GGA-PBEsol predicts that tetragonal Pt5CdSb (P4/mmm) (remark: without LO-TO splitting) has a maximum zone-center phonon frequency (no LO-TO splitting) of 206 cm^-1. r2SCAN meta-GGA gives orthorhombic Al3GaInP5 (Imm2) (biaxially strained by -0.5% in the (001) plane) (remark: without LO-TO splitting) a maximum zone-center phonon frequency (no LO-TO splitting) of 475 cm^-1. GFN1-xTB (tight binding) gives trigonal In4NAs2P (P3m1) (remark: without LO-TO splitting) a maximum zone-center phonon frequency (no LO-TO splitting) of 440 cm^-1. GGA-PBEsol gives monoclinic TiPbK2Te4 (P2/m) (remark: without LO-TO splitting) a maximum zone-center phonon frequency (no LO-TO splitting) of 194 cm^-1.